DFT results

At the r2SCAN-D4//ωB97X-D3(BJ) level, the electron-attachment-induced fragmentation of vapor-phase NF2Cl into NF2⁻ and neutral Cl (remark: not checked against measurements) shows a thermodynamic threshold energy at 0 K of 0.63 eV.

According to CCSD(T)//ωB97X-D3(BJ), the electron-attachment-induced cleavage of vapor-phase IrO2F2 into neutral IrOF2 and the atomic oxygen anion (remark: not checked against measurements; some of this molecule's thresholds have a large triples correction) has a thermodynamic threshold energy at 0 K of 1.79 eV.

According to r2SCAN-D4//ωB97X-D3(BJ), the gas-phase dissociative electron attachment e⁻ + CoCl2(NMe3) → CoCl2⁻ + NMe3 (remark: not checked against measurements) has a thermodynamic threshold energy at 0 K of -1.20 eV.

According to ωB97M-V//ωB97X-D3(BJ), the gas-phase dissociative ionization e⁻ + Se(iPr)Cl → SeCl⁺ + iPr + 2 e⁻ (remark: not checked against measurements) has a thermodynamic threshold energy at 0 K of 11.85 eV.

At the PBE0-D3(BJ)//ωB97X-D3(BJ) level, the gas-phase dissociative ionization e⁻ + SiF(OEt) → SiF + OEt⁺ (rearranged) + 2 e⁻ (remark: not checked against measurements) shows a thermodynamic threshold energy at 0 K of 11.11 eV.

At the r2SCAN-D4//ωB97X-D3(BJ) level, H⁺ fragment ion production via e⁻ + GaH2(NH3) → GaH(NH3) + H⁺ + 2e⁻ in the gas phase (remark: not checked against measurements) shows a thermodynamic threshold energy at 0 K of 15.74 eV.

At the r2SCAN-D4//ωB97X-D3(BJ) level, electron-impact ion-pair formation from gas-phase CHF2CF2 giving C2F4⁺ and H⁻ (parent molecule: 1,1,2,2-tetrafluoroethyl radical) (remark: not checked against measurements) shows a thermodynamic threshold energy at 0 K of 11.11 eV.

According to PBE0-D3(BJ)//ωB97X-D3(BJ), the gas-phase dissociative electron attachment e⁻ + SnH3(vinyl) → SnH2(vinyl)⁻ + H (remark: not checked against measurements) has a thermodynamic threshold energy at 0 K of 1.26 eV.

At the r2SCAN-D4//ωB97X-D3(BJ) level, Cl⁺ fragment ion production via e⁻ + IrCl2(OH) → IrCl(OH) + Cl⁺ + 2e⁻ in the gas phase (remark: not checked against measurements; a ground state's spin is unsure) shows a thermodynamic threshold energy at 0 K of 15.92 eV.

At the PBE0-D3(BJ)//ωB97X-D3(BJ) level, the gas-phase dissociative ionization e⁻ + InMe(OAc) → InMe + OAc⁺ (rearranged) + 2 e⁻ (remark: not checked against measurements) shows a thermodynamic threshold energy at 0 K of 10.65 eV.

According to r2SCAN-D4//ωB97X-D3(BJ), the gas-phase dissociative ionization e⁻ + Si3H8 → Si2H5⁺ + SiH3 + 2 e⁻ (remark: not checked against measurements) has a thermodynamic threshold energy at 0 K of 10.81 eV.

At the ωB97M-V//ωB97X-D3(BJ) level, the gas-phase dissociative ionization e⁻ + H2NCH2CH2NH2 → NH2CH2CH2 + NH2⁺ + 2 e⁻ (parent molecule: ethylenediamine) shows a thermodynamic threshold energy at 0 K of 14.77 eV.

According to B2GP-PLYP-D3(BJ)//ωB97X-D3(BJ), the gas-phase dissociative electron attachment e⁻ + ZnH(NMe2) → Zn(NMe2)⁻ + H (remark: not checked against measurements) has a thermodynamic threshold energy at 0 K of 2.05 eV.

According to B2GP-PLYP-D3(BJ)//ωB97X-D3(BJ), the gas-phase ion-pair formation e⁻ + HfBr(NMe2)3 → HfBr(NMe2)2⁺ + NMe2⁻ + e⁻ (remark: not checked against measurements) has a thermodynamic threshold energy at 0 K of 9.75 eV.

At the CCSD(T)//ωB97X-D3(BJ) level, the gas-phase ion-pair formation e⁻ + AlMe2(PH3) → AlMe(PH3)⁺ + CH3⁻ + e⁻ (remark: not checked against measurements) shows a thermodynamic threshold energy at 0 K of 8.78 eV.

According to B2GP-PLYP-D3(BJ)//ωB97X-D3(BJ), the ionizing electron–Pt(OH)2 collision producing Pt(OH) + OH⁺ + 2e in the gas phase (remark: not checked against measurements; a ground state's spin is unsure) has a thermodynamic threshold energy at 0 K of 16.38 eV.

According to CCSD(T)//ωB97X-D3(BJ), the gas-phase dissociative electron attachment e⁻ + WCpH2 → WH2 + Cp⁻ (remark: not checked against measurements; a ground state's spin is unsure) has a thermodynamic threshold energy at 0 K of 2.48 eV.

At the B2GP-PLYP-D3(BJ)//ωB97X-D3(BJ) level, the gas-phase dissociative ionization e⁻ + AlHMe2 → AlMe2⁺ + H + 2 e⁻ (remark: not checked against measurements) shows a thermodynamic threshold energy at 0 K of 9.64 eV.

According to CCSD(T)//ωB97X-D3(BJ), the gas-phase dissociative ionization e⁻ + InH2Br → InHBr⁺ + H + 2 e⁻ (remark: not checked against measurements) has a thermodynamic threshold energy at 0 K of 10.17 eV.

At the ωB97M-V//ωB97X-D3(BJ) level, electron-impact cracking of ZrBr3 gas to ZrBr2⁺ + Br + 2e⁻ (remark: not checked against measurements) shows a thermodynamic threshold energy at 0 K of 11.63 eV.

According to B2GP-PLYP-D3(BJ)//ωB97X-D3(BJ), the gas-phase DEA channel MoO2Cl2(OH2) + e⁻ → MoO2Cl2⁻ + H2O (remark: not checked against measurements) has a thermodynamic threshold energy at 0 K of -2.02 eV.

At the r2SCAN-D4//ωB97X-D3(BJ) level, S⁺ fragment ion production via e⁻ + WSCl2 → WCl2 + S⁺ + 2e⁻ in the gas phase (remark: not checked against measurements; a ground state's spin is unsure) shows a thermodynamic threshold energy at 0 K of 16.11 eV.

According to ωB97M-V//ωB97X-D3(BJ), Br⁺ fragment ion production via e⁻ + SeO2Br2 → SeO2Br + Br⁺ + 2e⁻ in the gas phase (remark: not checked against measurements) has a thermodynamic threshold energy at 0 K of 13.08 eV.

At the r2SCAN-D4//ωB97X-D3(BJ) level, the gas-phase dissociative electron attachment e⁻ + FeH(CO) → Fe(CO)⁻ + H (remark: not checked against measurements) shows a thermodynamic threshold energy at 0 K of 2.22 eV.

According to CCSD(T)//ωB97X-D3(BJ), the gas-phase dissociative ionization e⁻ + PO(OMe) → P(OMe)⁺ + O + 2 e⁻ (remark: not checked against measurements) has a thermodynamic threshold energy at 0 K of 15.04 eV.

At the ωB97M-V//ωB97X-D3(BJ) level, the gas-phase dissociative ionization e⁻ + GaCpMe2 → GaMe2⁺ + Cp + 2 e⁻ (remark: not checked against measurements) shows a thermodynamic threshold energy at 0 K of 8.80 eV.

At the B2GP-PLYP-D3(BJ)//ωB97X-D3(BJ) level, the gas-phase dissociative electron attachment e⁻ + SiH2F(NsBu2) → SiH2F + NsBu2⁻ (remark: not checked against measurements) shows a thermodynamic threshold energy at 0 K of 3.33 eV.

According to PBE0-D3(BJ)//ωB97X-D3(BJ), H atom loss on electron ionization of gaseous WH4 leaving a rearranged WH3⁺ cation and 2 free electrons (remark: not checked against measurements; a ground state's spin is unsure) has a thermodynamic threshold energy at 0 K of 11.40 eV.

At the PBE0-D3(BJ)//ωB97X-D3(BJ) level, the gas-phase dissociative electron attachment e⁻ + Ti(NHMe)4 → Ti(NHMe)3 + NHMe⁻ (remark: not checked against measurements) shows a thermodynamic threshold energy at 0 K of 3.08 eV.

According to CCSD(T)//ωB97X-D3(BJ), the ionizing electron–ZnH(NH2) collision producing ZnH + NH2⁺ + 2e in the gas phase (remark: not checked against measurements) has a thermodynamic threshold energy at 0 K of 14.86 eV.

According to B2GP-PLYP-D3(BJ)//ωB97X-D3(BJ), the gas-phase dissociative ionization e⁻ + Hf(OMe)4(NCMe) → Hf(OMe)4 + MeCN⁺ + 2 e⁻ (NCMe: acetonitrile) (remark: not checked against measurements) has a thermodynamic threshold energy at 0 K of 12.39 eV.

At the CCSD(T)//ωB97X-D3(BJ) level, the electron-attachment-induced cleavage of vapor-phase SnH3Br into neutral SnH3 and the atomic bromine anion (remark: not checked against measurements) shows a thermodynamic threshold energy at 0 K of 0.12 eV.